Relaxed structures from a DFT study of these cases:
- H2 adsorbed on amorphous TiO2 with 4.1 OH per nm², carrying the product of Ru(acac)2(CO)2 → Ru(acac)2(CO)* + CO
- the reaction Ru(acac)2(CO)* + H2 → RuH(acac)(CO)* + Hacac on amorphous TiO2 with 4.1 OH per nm², carrying the product of Ru(acac)2(CO)2 → Ru(acac)2(CO)* + CO

They can include metastable forms and reference structures, such as a clean host or a free molecule. Learned potentials proposed many of the starting structures, and made any amorphous part.

A slab (C11H20O80RuTi36), relaxed in r2SCAN+rVV10 with the first 47 atoms held:
148
Lattice="13 0 0 -6.5 11.2583 0 0 0 30" pbc="T T F"
O 7.145 3.862 6
O -3.152 5.491 6.403
O 4.19 3.112 6.476
O 3.922 0.177 6.751
Ti 8.773 4.061 6.781
O -2.293 8.465 6.923
O 9.6 2.466 7.042
Ti 5.65 3.967 7.07
Ti -2.344 6.75 7.476
Ti 3.905 1.723 7.724
O 5.365 5.664 7.66
Ti -2.189 10.043 7.885
O -0.652 6.258 7.987
Ti 9.406 1.253 8.396
O 8.118 4.448 8.43
O 4.618 8.38 8.356
O 4.009 11.092 8.418
O 5.609 2.754 8.466
O 7.615 0.843 8.588
O 2.293 1.978 8.579
O -0.467 9.516 8.633
O -3.709 9.711 8.83
Ti 5.281 6.845 9.042
O 4.681 0.531 9.054
O -3.212 6.684 9.059
O 7.301 7.459 9.077
O 1.489 4.777 9.332
O 6.505 10.214 9.358
Ti 4.756 9.804 9.48
Ti 6.247 1.338 9.596
Ti 8.244 5.801 9.605
Ti 0.102 5.889 9.558
Ti -5.104 9.102 9.731
O 9.808 2.031 9.946
O 3.756 6.204 9.909
Ti 1.299 1.832 10.098
Ti 0.307 9.35 10.187
O 2.165 9.78 10.227
O -0.526 1.768 10.281
O 6.402 5.481 10.282
O 0.693 7.411 10.531
Ti 2.87 4.807 10.566
O -1.097 5.112 10.661
O 4.293 3.589 10.766
O 5.373 8.192 10.752
O -0.17 11.157 10.923
O 1.778 0.325 10.963
O 6.774 2.561 11.082
O 8.893 5.021 11.148
Ti 10.989 1.424 11.202
O -1.42 8.995 11.218
O 1.806 3.084 11.343
O 4.377 10.724 11.277
Ti 5.811 4.257 11.44
O -4.405 8.8 11.441
Ti -2.46 4.952 11.83
Ti 2.661 10.112 11.943
O 10.696 3.059 12.15
O 1.977 5.523 12.1
O 8.771 0.705 12.156
Ti 1.502 7.3 12.297
Ti -2.823 8.583 12.319
O 4.706 5.598 12.368
Ti 5.075 7.527 12.373
O 3.119 8.15 12.378
O 0.914 9.325 12.36
O -2.495 6.764 12.501
Ti -0.751 10.37 12.636
Ti 2.144 0.079 12.732
Ti 7.444 1.797 12.674
O -2.695 10.619 12.762
O 6.793 7.045 12.984
O 11.914 1.196 13.098
Ti 1.883 3.395 13.207
O 6.333 3.886 13.319
O 6.292 0.674 13.509
O 5.42 9.035 13.473
O 2.173 1.65 13.59
O -5.579 10.372 13.664
O -2.194 4.772 13.785
O 0.451 6.84 13.814
O -1.181 9.005 13.839
Ti -1.439 3.016 13.868
H 0.242 5.899 13.948
O 0.281 3.691 13.956
Ti 7.318 8.425 14.006
Ti 5.328 10.835 13.991
O 8.355 2.542 14.139
O -3.805 8.199 14.055
O 3.253 4.04 14.232
Ti 4.797 4.94 14.183
O 3.468 10.634 14.177
Ti -2.971 6.454 14.407
O 4.405 6.68 14.663
H 7.043 0.422 15.008
Ti 7.487 4.129 15.049
O 8.485 5.601 14.965
O 1.382 9 14.982
Ti -0.305 8.199 15.297
O 10.799 2.446 15.373
O -1.754 6.957 15.555
O 7.704 0.388 15.739
O 5.873 4.628 15.691
O 6.74 8.172 15.705
O 5.802 11.159 15.732
Ti 9.094 1.875 15.807
Ti 2.598 10.001 15.773
H 2.773 1.694 15.951
Ti 5.051 7.555 16.13
H -1.738 10.025 16.093
H 6.351 10.482 16.152
O 3.945 8.929 16.404
O -0.905 9.657 16.411
O 8.237 3.231 16.536
H 2.214 5.117 16.464
H 10.838 0.361 16.731
O 0.638 7.215 16.726
O 9.865 0.407 16.834
H 3.499 3.028 16.814
O 5.167 1.105 16.975
C 3.037 2.049 16.951
H 2.132 2.141 17.547
H 0.861 4.726 17.509
C 1.787 5.304 17.455
H 5.467 5.644 17.46
C 4.033 1.117 17.564
O 5.043 6.505 17.607
C 1.473 6.762 17.56
Ru 0.16 11.146 17.551
O 1.578 9.626 17.656
H 2.49 4.975 18.215
C 7.436 1.115 18.634
C 2.06 7.539 18.579
C 3.67 0.335 18.668
C 1.97 8.917 18.671
H 2.659 0.465 19.029
O -0.836 10.346 19.1
H 2.608 7.012 19.347
C -2.053 10.642 19.342
O 7.877 1.866 19.394
H 3.011 10.482 19.649
C 2.348 9.653 19.907
H -2.723 8.796 20.139
H 1.445 10.088 20.345
C -2.666 9.841 20.452
H 2.819 9.001 20.639
H -3.662 10.19 20.71
H -2.022 9.881 21.331

A slab (C11H22O80RuTi36), relaxed in r2SCAN+rVV10 with the first 47 atoms held:
150
Lattice="13 0 0 -6.5 11.2583 0 0 0 30" pbc="T T F"
O 7.145 3.862 6
O -3.152 5.491 6.403
O 4.19 3.112 6.476
O 3.922 0.177 6.751
Ti 8.773 4.061 6.781
O -2.293 8.465 6.923
O 9.6 2.466 7.042
Ti 5.65 3.967 7.07
Ti -2.344 6.75 7.476
Ti 3.905 1.723 7.724
O 5.365 5.664 7.66
Ti -2.189 10.043 7.885
O -0.652 6.258 7.987
Ti 9.406 1.253 8.396
O 8.118 4.448 8.43
O 4.618 8.38 8.356
O 4.009 11.092 8.418
O 5.609 2.754 8.466
O 7.615 0.843 8.588
O 2.293 1.978 8.579
O -0.467 9.516 8.633
O -3.709 9.711 8.83
Ti 5.281 6.845 9.042
O 4.681 0.531 9.054
O -3.212 6.684 9.059
O 7.301 7.459 9.077
O 1.489 4.777 9.332
O 6.505 10.214 9.358
Ti 4.756 9.804 9.48
Ti 6.247 1.338 9.596
Ti 8.244 5.801 9.605
Ti 0.102 5.889 9.558
Ti -5.104 9.102 9.731
O 9.808 2.031 9.946
O 3.756 6.204 9.909
Ti 1.299 1.832 10.098
Ti 0.307 9.35 10.187
O 2.165 9.78 10.227
O -0.526 1.768 10.281
O 6.402 5.481 10.282
O 0.693 7.411 10.531
Ti 2.87 4.807 10.566
O -1.097 5.112 10.661
O 4.293 3.589 10.766
O 5.373 8.192 10.752
O -0.17 11.157 10.923
O 1.778 0.325 10.963
O 6.774 2.561 11.082
O 8.893 5.02 11.148
Ti 10.989 1.424 11.201
O -1.421 8.994 11.22
O 1.806 3.084 11.343
O 4.377 10.724 11.278
Ti 5.811 4.256 11.439
O -4.405 8.801 11.441
Ti -2.46 4.951 11.83
Ti 2.661 10.113 11.944
O 1.976 5.523 12.099
O 8.77 0.706 12.154
O 10.696 3.058 12.15
Ti 1.502 7.299 12.296
Ti -2.823 8.582 12.32
O 4.705 5.597 12.369
Ti 5.073 7.526 12.371
O 3.119 8.15 12.377
O 0.914 9.325 12.36
O -2.496 6.763 12.501
Ti -0.751 10.369 12.637
Ti 2.143 0.076 12.731
Ti 7.442 1.797 12.674
O -2.696 10.619 12.762
O 6.792 7.043 12.985
O 11.912 1.195 13.099
Ti 1.881 3.391 13.208
O 6.332 3.884 13.319
O 6.291 0.673 13.51
O 5.418 9.032 13.475
O 2.169 1.647 13.591
O -5.582 10.369 13.66
O -2.197 4.77 13.784
O 0.449 6.839 13.811
O -1.183 9.006 13.841
Ti -1.442 3.016 13.87
H 0.239 5.899 13.945
O 0.279 3.69 13.957
Ti 7.317 8.423 14.006
Ti 5.328 10.833 13.987
O 8.353 2.54 14.141
O -3.807 8.197 14.056
O 3.252 4.036 14.233
Ti 4.795 4.938 14.183
O 3.464 10.631 14.169
Ti -2.973 6.452 14.406
O 4.4 6.675 14.666
H 7.039 0.418 15.011
Ti 7.484 4.128 15.05
O 8.483 5.598 14.967
O 1.379 8.997 14.98
Ti -0.305 8.196 15.298
O 10.794 2.447 15.376
O -1.753 6.954 15.55
O 7.7 0.383 15.74
O 5.87 4.628 15.691
O 6.739 8.17 15.707
O 5.799 11.154 15.73
Ti 9.09 1.874 15.807
Ti 2.599 9.999 15.765
H 2.737 1.622 15.973
Ti 5.051 7.552 16.131
H -1.74 10.016 16.105
H 6.331 10.464 16.15
H 2.231 5.124 16.433
O 3.948 8.931 16.395
O -0.905 9.649 16.421
O 8.226 3.225 16.539
H 10.836 0.357 16.726
O 0.638 7.204 16.719
O 9.863 0.402 16.828
H 3.468 2.981 16.793
O 5.164 1.095 16.994
C 3.016 2.003 16.96
C 1.808 5.298 17.428
H 0.89 4.709 17.483
H 5.44 5.654 17.525
C 1.481 6.752 17.545
C 4.028 1.092 17.58
H 2.118 2.1 17.567
O 5.033 6.528 17.624
Ru 0.166 11.138 17.557
O 1.578 9.616 17.652
H 5.688 3.525 18.204
H 2.522 4.971 18.179
C 7.473 1.087 18.64
C 2.066 7.526 18.567
C 3.678 0.314 18.691
C 1.975 8.904 18.664
H 5.446 3.791 18.857
H 2.668 0.437 19.056
O -0.815 10.347 19.122
H 2.621 6.999 19.329
O 7.953 1.807 19.407
C -2.028 10.644 19.376
H 3.034 10.458 19.64
C 2.363 9.636 19.9
H -2.624 8.818 20.28
H 1.467 10.079 20.341
C -2.613 9.881 20.529
H 2.831 8.978 20.628
H -3.623 10.203 20.767
H -1.973 10.001 21.404

A slab (C11H22O80RuTi36), relaxed in r2SCAN+rVV10 with the first 47 atoms held:
150
Lattice="13 0 0 -6.5 11.2583 0 0 0 30" pbc="T T F"
O 7.145 3.862 6
O -3.152 5.491 6.403
O 4.19 3.112 6.476
O 3.922 0.177 6.751
Ti 8.773 4.061 6.781
O -2.293 8.465 6.923
O 9.6 2.466 7.042
Ti 5.65 3.967 7.07
Ti -2.344 6.75 7.476
Ti 3.905 1.723 7.724
O 5.365 5.664 7.66
Ti -2.189 10.043 7.885
O -0.652 6.258 7.987
Ti 9.406 1.253 8.396
O 8.118 4.448 8.43
O 4.618 8.38 8.356
O 4.009 11.092 8.418
O 5.609 2.754 8.466
O 7.615 0.843 8.588
O 2.293 1.978 8.579
O -0.467 9.516 8.633
O -3.709 9.711 8.83
Ti 5.281 6.845 9.042
O 4.681 0.531 9.054
O -3.212 6.684 9.059
O 7.301 7.459 9.077
O 1.489 4.777 9.332
O 6.505 10.214 9.358
Ti 4.756 9.804 9.48
Ti 6.247 1.338 9.596
Ti 8.244 5.801 9.605
Ti 0.102 5.889 9.558
Ti -5.104 9.102 9.731
O 9.808 2.031 9.946
O 3.756 6.204 9.909
Ti 1.299 1.832 10.098
Ti 0.307 9.35 10.187
O 2.165 9.78 10.227
O -0.526 1.768 10.281
O 6.402 5.481 10.282
O 0.693 7.411 10.531
Ti 2.87 4.807 10.566
O -1.097 5.112 10.661
O 4.293 3.589 10.766
O 5.373 8.192 10.752
O -0.17 11.157 10.923
O 1.778 0.325 10.963
O 6.774 2.561 11.082
O 8.893 5.02 11.147
Ti 10.989 1.424 11.202
O -1.421 8.995 11.217
O 1.806 3.084 11.343
O 4.377 10.724 11.277
Ti 5.811 4.257 11.44
O -4.405 8.802 11.442
Ti -2.46 4.952 11.829
Ti 2.661 10.112 11.943
O 10.696 3.058 12.149
O 1.977 5.523 12.099
O 8.771 0.705 12.157
Ti 1.503 7.3 12.295
Ti -2.823 8.583 12.318
O 4.707 5.598 12.369
Ti 5.076 7.527 12.373
O 3.12 8.151 12.378
O 0.913 9.325 12.36
O -2.496 6.764 12.5
Ti -0.751 10.371 12.635
Ti 2.144 0.078 12.732
Ti 7.444 1.798 12.675
O -2.695 10.62 12.762
O 6.794 7.046 12.985
O 11.913 1.195 13.099
Ti 1.883 3.394 13.207
O 6.332 3.886 13.319
O 6.291 0.674 13.509
O 5.421 9.036 13.473
O 2.172 1.65 13.59
O -5.579 10.372 13.666
O -2.196 4.771 13.784
O 0.452 6.84 13.812
O -1.183 9.004 13.838
Ti -1.44 3.016 13.868
H 0.244 5.9 13.948
O 0.281 3.692 13.956
Ti 7.318 8.425 14.008
Ti 5.328 10.836 13.993
O 8.354 2.542 14.14
O -3.805 8.199 14.055
O 3.252 4.04 14.232
Ti 4.796 4.939 14.184
O 3.469 10.635 14.18
Ti -2.972 6.454 14.406
O 4.406 6.68 14.664
H 7.043 0.422 15.007
Ti 7.487 4.129 15.05
O 8.485 5.601 14.964
O 1.38 9.004 14.981
Ti -0.303 8.201 15.293
O 10.798 2.446 15.373
O -1.753 6.956 15.552
O 7.703 0.388 15.739
O 5.872 4.628 15.692
O 6.739 8.17 15.707
O 5.802 11.159 15.735
Ti 9.094 1.876 15.807
Ti 2.598 10.001 15.775
H 2.762 1.695 15.956
Ti 5.051 7.552 16.133
H -1.743 10.019 16.098
H 6.354 10.484 16.154
O 3.943 8.927 16.405
O -0.908 9.653 16.413
O 8.238 3.231 16.536
H 2.158 5.095 16.468
H 10.837 0.359 16.731
O 0.639 7.215 16.721
O 9.864 0.406 16.834
H 3.497 3.022 16.822
O 5.161 1.101 16.977
C 3.031 2.045 16.956
C 1.769 5.302 17.47
H 5.474 5.644 17.466
Ru 0.157 11.146 17.549
C 4.026 1.109 17.565
H 2.128 2.139 17.556
H 0.841 4.733 17.568
O 5.045 6.502 17.609
C 1.465 6.762 17.564
O 1.574 9.627 17.656
H -1.621 6.278 18.11
H 2.495 4.98 18.211
C 7.431 1.119 18.628
C 2.046 7.54 18.585
C 3.664 0.322 18.666
C 1.959 8.918 18.675
H -1.672 5.996 18.797
H 2.652 0.447 19.025
O -0.834 10.347 19.104
C -2.052 10.639 19.346
O 7.872 1.875 19.384
H 2.586 7.013 19.358
H 2.997 10.483 19.655
C 2.333 9.655 19.912
H -2.653 8.794 20.205
H 1.43 10.089 20.347
C -2.654 9.853 20.473
H 2.803 9.002 20.644
H -3.671 10.165 20.697
H -2.033 9.96 21.364

A slab (C11H20O80RuTi36), relaxed in r2SCAN+rVV10 with the first 47 atoms held:
148
Lattice="13 0 0 -6.5 11.2583 0 0 0 30" pbc="T T F"
O 7.145 3.862 6
O -3.152 5.491 6.403
O 4.19 3.112 6.476
O 3.922 0.177 6.751
Ti 8.773 4.061 6.781
O -2.293 8.465 6.923
O 9.6 2.466 7.042
Ti 5.65 3.967 7.07
Ti -2.344 6.75 7.476
Ti 3.905 1.723 7.724
O 5.365 5.664 7.66
Ti -2.189 10.043 7.885
O -0.652 6.258 7.987
Ti 9.406 1.253 8.396
O 8.118 4.448 8.43
O 4.618 8.38 8.356
O 4.009 11.092 8.418
O 5.609 2.754 8.466
O 7.615 0.843 8.588
O 2.293 1.978 8.579
O -0.467 9.516 8.633
O -3.709 9.711 8.83
Ti 5.281 6.845 9.042
O 4.681 0.531 9.054
O -3.212 6.684 9.059
O 7.301 7.459 9.077
O 1.489 4.777 9.332
O 6.505 10.214 9.358
Ti 4.756 9.804 9.48
Ti 6.247 1.338 9.596
Ti 8.244 5.801 9.605
Ti 0.102 5.889 9.558
Ti -5.104 9.102 9.731
O 9.808 2.031 9.946
O 3.756 6.204 9.909
Ti 1.299 1.832 10.098
Ti 0.307 9.35 10.187
O 2.165 9.78 10.227
O -0.526 1.768 10.281
O 6.402 5.481 10.282
O 0.693 7.411 10.531
Ti 2.87 4.807 10.566
O -1.097 5.112 10.661
O 4.293 3.589 10.766
O 5.373 8.192 10.752
O -0.17 11.157 10.923
O 1.778 0.325 10.963
O 6.774 2.561 11.082
O 8.893 5.02 11.147
Ti 10.989 1.424 11.201
O -1.42 8.994 11.219
O 1.806 3.084 11.343
O 4.377 10.724 11.277
Ti 5.81 4.257 11.44
O -4.405 8.801 11.441
Ti -2.46 4.951 11.829
Ti 2.661 10.112 11.943
O 10.697 3.058 12.149
O 1.977 5.523 12.099
O 8.772 0.705 12.156
Ti 1.503 7.3 12.296
Ti -2.823 8.583 12.319
O 4.707 5.599 12.369
Ti 5.076 7.527 12.373
O 3.12 8.151 12.378
O 0.914 9.325 12.36
O -2.496 6.764 12.5
Ti -0.751 10.37 12.636
Ti 2.144 0.079 12.732
Ti 7.444 1.797 12.674
O -2.695 10.62 12.762
O 6.794 7.046 12.985
O 11.914 1.195 13.098
Ti 1.883 3.395 13.207
O 6.332 3.885 13.319
O 6.292 0.674 13.509
O 5.42 9.036 13.474
O 2.173 1.65 13.59
O -5.579 10.372 13.665
O -2.196 4.77 13.784
O 0.453 6.841 13.814
O -1.182 9.006 13.84
Ti -1.44 3.016 13.868
H 0.243 5.901 13.948
O 0.281 3.692 13.956
Ti 7.318 8.425 14.007
Ti 5.329 10.836 13.993
O 8.354 2.541 14.139
O -3.805 8.199 14.055
O 3.253 4.041 14.233
Ti 4.797 4.939 14.184
O 3.468 10.635 14.179
Ti -2.972 6.453 14.405
O 4.406 6.68 14.664
H 7.042 0.422 15.009
Ti 7.487 4.128 15.049
O 8.484 5.6 14.964
O 1.38 9.001 14.983
Ti -0.306 8.199 15.297
O 10.799 2.446 15.373
O -1.752 6.955 15.55
O 7.701 0.387 15.741
O 5.872 4.626 15.692
O 6.74 8.172 15.706
O 5.803 11.159 15.735
Ti 9.094 1.875 15.806
Ti 2.597 10.001 15.774
H 2.754 1.695 15.962
Ti 5.051 7.555 16.131
H -1.74 10.025 16.093
H 6.356 10.484 16.153
O 3.943 8.928 16.405
O -0.909 9.655 16.415
O 8.238 3.23 16.535
H 2.211 5.122 16.466
H 10.837 0.359 16.732
O 0.636 7.218 16.729
O 9.864 0.406 16.834
H 3.497 3.023 16.819
O 5.159 1.102 16.978
C 3.029 2.048 16.959
H 0.861 4.73 17.514
C 1.786 5.309 17.457
H 5.473 5.646 17.463
C 4.025 1.112 17.568
H 2.129 2.146 17.563
O 5.046 6.505 17.608
C 1.471 6.767 17.563
Ru 0.156 11.147 17.552
O 1.574 9.63 17.658
H 2.492 4.981 18.216
C 7.43 1.12 18.631
C 2.055 7.544 18.583
C 3.664 0.331 18.673
C 1.965 8.922 18.675
H 2.654 0.46 19.035
O -0.835 10.354 19.11
O 7.869 1.876 19.388
H 2.603 7.017 19.352
C -2.05 10.652 19.357
H 3.007 10.486 19.652
C 2.342 9.659 19.91
H -2.709 8.826 20.216
H 1.44 10.095 20.347
C -2.649 9.88 20.496
H 2.813 9.006 20.642
H -3.642 10.236 20.758
H -1.993 9.946 21.365

A slab (C11H20O80RuTi36), relaxed in r2SCAN+rVV10 with the first 47 atoms held:
148
Lattice="13 0 0 -6.5 11.2583 0 0 0 30" pbc="T T F"
O 7.145 3.862 6
O -3.152 5.491 6.403
O 4.19 3.112 6.476
O 3.922 0.177 6.751
Ti 8.773 4.061 6.781
O -2.293 8.465 6.923
O 9.6 2.466 7.042
Ti 5.65 3.967 7.07
Ti -2.344 6.75 7.476
Ti 3.905 1.723 7.724
O 5.365 5.664 7.66
Ti -2.189 10.043 7.885
O -0.652 6.258 7.987
Ti 9.406 1.253 8.396
O 8.118 4.448 8.43
O 4.618 8.38 8.356
O 4.009 11.092 8.418
O 5.609 2.754 8.466
O 7.615 0.843 8.588
O 2.293 1.978 8.579
O -0.467 9.516 8.633
O -3.709 9.711 8.83
Ti 5.281 6.845 9.042
O 4.681 0.531 9.054
O -3.212 6.684 9.059
O 7.301 7.459 9.077
O 1.489 4.777 9.332
O 6.505 10.214 9.358
Ti 4.756 9.804 9.48
Ti 6.247 1.338 9.596
Ti 8.244 5.801 9.605
Ti 0.102 5.889 9.558
Ti -5.104 9.102 9.731
O 9.808 2.031 9.946
O 3.756 6.204 9.909
Ti 1.299 1.832 10.098
Ti 0.307 9.35 10.187
O 2.165 9.78 10.227
O -0.526 1.768 10.281
O 6.402 5.481 10.282
O 0.693 7.411 10.531
Ti 2.87 4.807 10.566
O -1.097 5.112 10.661
O 4.293 3.589 10.766
O 5.373 8.192 10.752
O -0.17 11.157 10.923
O 1.778 0.325 10.963
O 6.773 2.555 11.089
O 8.885 5.011 11.143
Ti 10.99 1.424 11.202
O -1.421 8.998 11.182
O 1.808 3.079 11.349
O 4.374 10.725 11.283
Ti 5.811 4.254 11.442
O -4.409 8.802 11.441
Ti -2.464 4.941 11.819
Ti 2.656 10.124 11.961
O 10.685 3.055 12.147
O 1.968 5.525 12.095
O 8.751 0.708 12.173
Ti 1.506 7.295 12.299
Ti -2.806 8.579 12.29
O 4.693 5.585 12.368
Ti 5.073 7.509 12.363
O 3.113 8.14 12.372
O 0.912 9.348 12.398
O -2.506 6.76 12.473
Ti -0.755 10.436 12.593
Ti 2.145 0.074 12.729
Ti 7.442 1.826 12.705
O -2.682 10.625 12.747
O 6.797 7.012 12.964
O 11.895 1.189 13.091
Ti 1.887 3.374 13.221
O 6.33 3.883 13.323
O 6.243 0.713 13.488
O 5.434 9.004 13.456
O 2.172 1.633 13.604
O -5.584 10.354 13.628
O -2.171 4.787 13.766
O -1.213 8.96 13.751
Ti -1.439 3.009 13.865
H 0.194 5.926 13.928
O 0.497 6.848 13.864
O 0.284 3.68 13.958
O -3.79 8.191 14.041
Ti 7.333 8.404 13.963
Ti 5.315 10.81 13.957
O 8.376 2.594 14.135
O 3.466 10.55 14.14
O 3.256 4.029 14.242
Ti 4.789 4.942 14.189
Ti -2.957 6.453 14.389
O 4.394 6.684 14.661
O 8.519 5.608 14.983
Ti 7.498 4.145 15.058
H 7.002 0.315 15.246
Ti -0.393 8.285 15.204
O 1.387 8.87 15.222
O 10.795 2.484 15.368
O -1.7 6.954 15.521
O 7.862 0.365 15.692
O 5.877 4.646 15.691
O 6.775 8.154 15.668
O 5.836 11.173 15.674
Ti 9.085 1.876 15.814
Ti 2.61 10.034 15.82
H 1.761 5.766 16.107
Ti 5.075 7.581 16.105
H -1.797 10.183 16.073
H 6.407 10.519 16.1
O -0.88 9.893 16.159
O 4.031 8.994 16.399
O 8.185 3.217 16.543
H 10.933 0.418 16.646
O 9.965 0.447 16.795
H 0.29 5.2 16.917
C 1.267 5.654 17.081
H 4.994 2.694 17.296
O 0.078 7.675 17.398
H 5.485 5.691 17.463
H -4.778 8.931 17.519
O 5.084 6.563 17.608
H 1.902 5.009 17.686
C 1.132 7.007 17.696
O 1.775 9.767 17.819
Ru -0.335 9.582 18.193
C 3.539 0.224 18.339
H 2.666 0.862 18.322
C 4.832 2.374 18.331
O -2.313 9.181 18.328
O 5.922 0.31 18.436
C 4.784 0.874 18.382
C -4.609 9.591 18.373
C -3.197 10.102 18.351
H -5.336 10.403 18.367
C 2.14 7.53 18.518
C 2.418 8.887 18.556
H 3.906 2.822 18.687
H 5.678 2.735 18.915
H 4.043 10.212 18.86
H 2.858 6.855 18.961
H -4.758 8.988 19.271
C 3.516 9.427 19.399
H 4.198 8.647 19.73
C -0.09 9.287 19.969
H 3.055 9.892 20.278
O -0.004 9.121 21.11

A slab (C6H14O78RuTi36), relaxed in r2SCAN+rVV10 with the first 47 atoms held:
135
Lattice="13 0 0 -6.5 11.2583 0 0 0 30" pbc="T T F"
O 7.145 3.862 6
O -3.152 5.491 6.403
O 4.19 3.112 6.476
O 3.922 0.177 6.751
Ti 8.773 4.061 6.781
O -2.293 8.465 6.923
O 9.6 2.466 7.042
Ti 5.65 3.967 7.07
Ti -2.344 6.75 7.476
Ti 3.905 1.723 7.724
O 5.365 5.664 7.66
Ti -2.189 10.043 7.885
O -0.652 6.258 7.987
Ti 9.406 1.253 8.396
O 8.118 4.448 8.43
O 4.618 8.38 8.356
O 4.009 11.092 8.418
O 5.609 2.754 8.466
O 7.615 0.843 8.588
O 2.293 1.978 8.579
O -0.467 9.516 8.633
O -3.709 9.711 8.83
Ti 5.281 6.845 9.042
O 4.681 0.531 9.054
O -3.212 6.684 9.059
O 7.301 7.459 9.077
O 1.489 4.777 9.332
O 6.505 10.214 9.358
Ti 4.756 9.804 9.48
Ti 6.247 1.338 9.596
Ti 8.244 5.801 9.605
Ti 0.102 5.889 9.558
Ti -5.104 9.102 9.731
O 9.808 2.031 9.946
O 3.756 6.204 9.909
Ti 1.299 1.832 10.098
Ti 0.307 9.35 10.187
O 2.165 9.78 10.227
O -0.526 1.768 10.281
O 6.402 5.481 10.282
O 0.693 7.411 10.531
Ti 2.87 4.807 10.566
O -1.097 5.112 10.661
O 4.293 3.589 10.766
O 5.373 8.192 10.752
O -0.17 11.157 10.923
O 1.778 0.325 10.963
O 6.775 2.561 11.072
O 8.892 5.026 11.149
Ti 10.991 1.424 11.204
O -1.411 8.991 11.213
O 1.812 3.08 11.346
O 4.373 10.722 11.289
Ti 5.811 4.258 11.444
O -4.392 8.783 11.434
Ti -2.46 4.951 11.829
Ti 2.65 10.128 11.969
O 10.692 3.063 12.143
O 1.984 5.524 12.098
O 8.754 0.72 12.157
Ti 1.518 7.293 12.28
Ti -2.817 8.578 12.313
O 4.714 5.588 12.382
Ti 5.087 7.512 12.37
O 3.12 8.143 12.373
O 0.911 9.352 12.414
O -2.484 6.763 12.511
Ti -0.768 10.449 12.584
Ti 2.133 0.079 12.735
Ti 7.452 1.848 12.687
O -2.688 10.637 12.728
O 6.807 7.031 12.982
O 11.884 1.189 13.092
Ti 1.893 3.381 13.216
O 6.364 3.872 13.311
O 6.274 0.719 13.489
O 5.426 9.005 13.47
O 2.148 1.638 13.611
O -5.571 10.342 13.633
O -2.192 4.773 13.78
O 0.44 6.828 13.788
O -1.222 9.04 13.809
Ti -1.43 3.002 13.858
O 0.279 3.704 13.93
H 0.224 5.886 13.897
Ti 7.329 8.412 14.009
Ti 5.254 10.797 13.962
O 8.389 2.556 14.144
O -3.783 8.175 14.066
O 3.279 4.017 14.219
Ti 4.811 4.934 14.204
O 3.427 10.552 14.15
Ti -2.943 6.438 14.423
O 4.428 6.667 14.697
H 7.042 0.42 15
O 8.528 5.604 14.995
Ti 7.52 4.119 15.071
Ti -0.384 8.226 15.147
O 1.387 8.757 15.294
O 10.81 2.462 15.368
O -1.651 6.911 15.568
O 7.761 0.347 15.666
O 5.901 4.6 15.693
O 6.747 8.174 15.703
O 5.797 11.127 15.678
Ti 9.122 1.854 15.81
Ti 2.582 9.959 15.896
H 3.051 1.511 16.082
H 6.369 10.474 16.103
Ti 5.062 7.558 16.168
O 8.247 3.205 16.543
O 3.961 8.935 16.5
O -0.784 9.461 16.527
H 10.923 0.329 16.631
O 9.951 0.395 16.768
H -1.696 9.568 16.828
O 5.404 0.913 17.105
C 3.208 1.724 17.143
H 3.555 2.758 17.202
H 5.492 5.628 17.519
Ru 0.503 10.899 17.517
O 5.119 6.515 17.628
C 4.277 0.818 17.68
H 2.266 1.626 17.677
H 1.662 9.765 17.775
C 7.977 0.729 18.594
C -2.518 11.202 18.742
O -0.405 10.124 19.147
H -3.524 11.245 19.133
O 8.542 1.376 19.362
C -1.631 10.351 19.421
H -1.976 8.521 20.451
C -2.125 9.589 20.617
H -3.173 9.783 20.828
H -1.523 9.863 21.484
